r2SCAN run on a-InGaZnO4 (low density, 4.75 g/cc), O atom (bonded to 1 In, 1 Ga and 1 Zn; 3.33 Å from the defect) at an O vacancy (charge +2; the missing O was bonded to 2 In and 1 Ga; nearest metals Ga at 2.0 Å, In at 2.4 Å, Zn at 2.8 Å, Ga at 2.8 Å and In at 2.8 Å) (remark: such values missed their lab check; a learned potential made the glass; includes a lasting rearrangement of the glass) finished: C_Q(¹⁷O) = 4.59 MHz, η (EFG) = 0.55
HSE06 on r2SCAN geometries run on Ga2O3 in the amorphous phase, O atom (bonded to 4 Ga at 1.85 to 2.15 Å), pristine structure from quench run 2 (remark: such values missed their lab check; a learned potential made the glass) finished: C_Q(¹⁷O) = -1.93 MHz
LAK on r2SCAN geometries run on amorphous gallium-zinc oxide (5:1 Ga:Zn), O atom (bonded to 3 Ga at 1.84 to 2.07 Å), pristine structure from quench run 2 (remark: such values missed their lab check; a learned potential made the glass) finished: C_Q(¹⁷O) = 5.14 MHz
HSE06 on r2SCAN geometries run on amorphous indium-gallium oxide (1:1 In:Ga), O atom (bonded to 3 In and 1 Ga; 2.85 Å from the defect) at an O vacancy holding two H (charge +2; as one H on metal and a hydroxyl; the missing O was bonded to 1 In and 2 Ga; nearest metals Ga at 1.6 Å, In at 2.1 Å, Ga at 2.7 Å, Ga at 3.0 Å and In at 3.2 Å) (remark: such values missed their lab check; a learned potential made the glass; the sign means little, as η is near 1) finished: C_Q(¹⁷O) = 2.73 MHz
r2SCAN run on non-crystalline In–Ga–Zn oxide with [In]:[Ga]:[Zn] = 3:1:2, O atom (bonded to 3 In; 3.51 Å from the defect) at interstitial H (charge -1; as a hydroxyl; nearest metals In at 2.7 Å, In at 2.8 Å, In at 2.8 Å, Ga at 2.9 Å and Zn at 3.3 Å) (remark: such values missed their lab check; a learned potential made the glass; it may ionize in a larger cell; metals trap two of the electrons, and in HSE06 such forms are almost never as stable as charge +1) finished: C_Q(¹⁷O) = 6.17 MHz, η (EFG) = 0.66
r2SCAN run on amorphous indium-gallium oxide (1:2 In:Ga), O atom (bonded to 3 Ga at 1.82 to 1.91 Å), pristine structure from quench run 1 (remark: such values missed their lab check; a learned potential made the glass) finished: C_Q(¹⁷O) = 5.67 MHz, η (EFG) = 0.26
HSE06 on r2SCAN geometries run on non-crystalline In–Ga–Zn oxide with [In]:[Ga]:[Zn] = 3:2:1, O atom (bonded to 1 In and 2 Ga; 3.53 Å from the defect) at an O vacancy (charge +2; the missing O was bonded to 2 In, 1 Ga and 1 Zn; nearest metals Zn at 2.5 Å, In at 2.8 Å, Ga at 2.8 Å, In at 3.3 Å and In at 3.5 Å) (remark: such values missed their lab check; a learned potential made the glass; includes a lasting rearrangement of the glass) finished: C_Q(¹⁷O) = 5.46 MHz
r2SCAN run on amorphous In-Ga-Zn oxide (In:Ga:Zn = 1:3:2), O atom (bonded to 2 Ga and 1 Zn; 3.66 Å from the defect) at an O vacancy (charge +2; the missing O was bonded to 1 Ga and 2 Zn; nearest metals Zn at 2.4 Å, Zn at 2.6 Å, Ga at 2.8 Å, Ga at 3.4 Å and Ga at 3.4 Å) (remark: such values missed their lab check; a learned potential made the glass) finished: C_Q(¹⁷O) = 5.94 MHz, η (EFG) = 0.58
r2SCAN run on amorphous gallium-zinc oxide (2:1 Ga:Zn), O atom (bonded to 2 Ga and 2 Zn; 3.07 Å from the defect) at interstitial H (charge -1; as H on metal; nearest metals Ga at 1.6 Å, Zn at 1.8 Å, Ga at 2.9 Å, Ga at 3.2 Å and Zn at 3.2 Å) (remark: such values missed their lab check; a learned potential made the glass; usually not the lowest form at this charge; includes a lasting rearrangement of the glass) finished: C_Q(¹⁷O) = 3.17 MHz, η (EFG) = 0.62
HSE06 on r2SCAN geometries run on non-crystalline In–Ga–Zn oxide with [In]:[Ga]:[Zn] = 2:1:1, O atom (bonded to 1 Ga and 2 Zn at 1.81 to 1.98 Å), pristine structure from quench run 3 (remark: such values missed their lab check; a learned potential made the glass; the sign means little, as η is near 1) finished: C_Q(¹⁷O) = 4.41 MHz
HSE06 on r2SCAN geometries run on amorphous indium-zinc oxide (2:1 In:Zn), O atom (bonded to 2 In and 2 Zn; 3.58 Å from the defect) at an O vacancy holding two H (charge +2; as one H on metal and a hydroxyl; the missing O was bonded to 2 In and 2 Zn; nearest metals In at 2.0 Å, Zn at 2.1 Å, In at 2.7 Å, Zn at 3.3 Å and Zn at 3.4 Å) (remark: such values missed their lab check; a learned potential made the glass) finished: C_Q(¹⁷O) = 2.78 MHz
r2SCAN run on non-crystalline In–Ga–Zn oxide with [In]:[Ga]:[Zn] = 4:1:1, O atom (bonded to 3 In; 3.54 Å from the defect) at an O vacancy holding one H (charge +1; as H on metal; the missing O was bonded to 4 In; nearest metals In at 2.0 Å, In at 2.3 Å, In at 2.6 Å, In at 2.6 Å and In at 3.5 Å) (remark: such values missed their lab check; a learned potential made the glass) finished: C_Q(¹⁷O) = 3.27 MHz, η (EFG) = 0.55
HSE06 on r2SCAN geometries run on non-crystalline In–Ga–Zn oxide with [In]:[Ga]:[Zn] = 10:1:1, O atom (bonded to 3 In and 1 Zn; 3.60 Å from the defect) at an O vacancy (charge 0; the missing O was bonded to 2 In and 1 Ga; nearest metals Ga at 1.8 Å, In at 2.1 Å, In at 2.6 Å, In at 3.1 Å and In at 3.2 Å) (remark: such values missed their lab check; a learned potential made the glass; it may ionize in a larger cell) finished: C_Q(¹⁷O) = 2.20 MHz
LAK on r2SCAN geometries run on amorphous In-Ga-Zn oxide (In:Ga:Zn = 1:1:2), O atom (bonded to 1 In, 1 Ga and 1 Zn at 1.78 to 2.13 Å), defect-free, quenched sample 1 (remark: such values missed their lab check; a learned potential made the glass; the sign means little, as η is near 1) finished: C_Q(¹⁷O) = -3.57 MHz
r2SCAN run on amorphous In-Zn oxide (In:Zn = 1:2), O atom (bonded to 2 In and 2 Zn; 3.01 Å from the defect) at an O vacancy (charge +2; the missing O was bonded to 3 In and 2 Zn; nearest metals Zn at 2.2 Å, In at 2.4 Å, In at 2.4 Å, Zn at 2.4 Å and In at 2.6 Å) (remark: such values missed their lab check; a learned potential made the glass) finished: C_Q(¹⁷O) = 1.60 MHz, η (EFG) = 0.66
HSE06 on r2SCAN geometries run on amorphous In-Ga-Zn oxide (In:Ga:Zn = 1:3:6), O atom (bonded to 1 In and 2 Ga; 3.95 Å from the defect) at interstitial H (charge +1; as a hydroxyl; nearest metals Ga at 2.4 Å, Zn at 2.4 Å, Ga at 2.6 Å, In at 2.9 Å and Ga at 3.1 Å) (remark: such values missed their lab check; a learned potential made the glass) finished: C_Q(¹⁷O) = 4.90 MHz
LAK on r2SCAN geometries run on non-crystalline In–Ga–Zn oxide with [In]:[Ga]:[Zn] = 2:3:1, O atom (bonded to 3 Ga; 2.86 Å from the defect) at interstitial H (charge -1; as a hydroxyl; nearest metals Zn at 2.5 Å, Ga at 2.6 Å, In at 2.8 Å, In at 2.9 Å and In at 3.0 Å) (remark: such values missed their lab check; a learned potential made the glass; metals trap two of the electrons, and in HSE06 such forms are almost never as stable as charge +1; includes a lasting rearrangement of the glass) finished: C_Q(¹⁷O) = 4.99 MHz
HSE06 on r2SCAN geometries run on non-crystalline In–Ga–Zn oxide with [In]:[Ga]:[Zn] = 4:2:3, O atom (bonded to 1 In and 3 Zn; 2.78 Å from the defect) at an O vacancy holding two H (charge 0; as two H on metals; the missing O was bonded to 3 In and 1 Zn; nearest metals Zn at 2.1 Å, In at 2.2 Å, In at 2.3 Å, In at 2.5 Å and Zn at 3.1 Å) (remark: such values missed their lab check; a learned potential made the glass) finished: C_Q(¹⁷O) = 3.35 MHz
HSE06 on r2SCAN geometries run on amorphous In-Ga-Zn oxide (In:Ga:Zn = 2:2:1), O atom (bonded to 1 In and 2 Ga; 2.66 Å from the defect) at interstitial H (charge +1; as a hydroxyl; nearest metals In at 2.3 Å, Ga at 2.6 Å, In at 2.6 Å, In at 2.7 Å and Ga at 2.9 Å) (remark: such values missed their lab check; a learned potential made the glass) finished: C_Q(¹⁷O) = 5.23 MHz
r2SCAN run on non-crystalline In–Ga–Zn oxide with [In]:[Ga]:[Zn] = 2:1:2, O atom (bonded to 2 In and 2 Zn; 3.76 Å from the defect) at an O vacancy holding one H (charge -1; as H on metal; the missing O was bonded to 1 In, 1 Ga and 2 Zn; nearest metals Ga at 1.5 Å, In at 1.9 Å, Zn at 2.2 Å, In at 3.0 Å and In at 3.6 Å) (remark: such values missed their lab check; a learned potential made the glass; metals trap two of the electrons, and in HSE06 such forms are almost never as stable as charge +1) finished: C_Q(¹⁷O) = -1.92 MHz, η (EFG) = 0.25
HSE06 on r2SCAN geometries run on amorphous gallium-zinc oxide (1:1 Ga:Zn), O atom (bonded to 1 Ga and 3 Zn; 3.34 Å from the defect) at interstitial H (charge -1; as H on metal; nearest metals Zn at 1.7 Å, Zn at 1.9 Å, Ga at 2.4 Å, Ga at 3.2 Å and Zn at 3.3 Å) (remark: such values missed their lab check; a learned potential made the glass; usually not the lowest form at this charge) finished: C_Q(¹⁷O) = 4.14 MHz
LAK on r2SCAN geometries run on non-crystalline In–Ga–Zn oxide with [In]:[Ga]:[Zn] = 3:1:1, O atom (bonded to 2 In and 2 Ga at 1.93 to 2.30 Å), pristine structure from quench run 3 (remark: such values missed their lab check; a learned potential made the glass) finished: C_Q(¹⁷O) = -2.05 MHz
HSE06 on r2SCAN geometries run on amorphous In-Ga-Zn oxide (In:Ga:Zn = 1:1:4), O atom (bonded to 1 In and 3 Zn; 3.52 Å from the defect) at an O vacancy (charge +2; the missing O was bonded to 1 In and 3 Zn; nearest metals In at 2.0 Å, Zn at 2.4 Å, Zn at 2.4 Å, Zn at 2.5 Å and Zn at 3.1 Å) (remark: such values missed their lab check; a learned potential made the glass) finished: C_Q(¹⁷O) = 1.40 MHz
r2SCAN run on non-crystalline In–Ga–Zn oxide with [In]:[Ga]:[Zn] = 5:1:3, O atom (bonded to 4 In; 2.50 Å from the defect) at an O vacancy (charge +2; the missing O was bonded to 2 In and 2 Zn; nearest metals In at 2.4 Å, Zn at 2.5 Å, Zn at 2.5 Å, In at 2.7 Å and Zn at 3.0 Å) (remark: such values missed their lab check; a learned potential made the glass) finished: C_Q(¹⁷O) = 3.82 MHz, η (EFG) = 0.22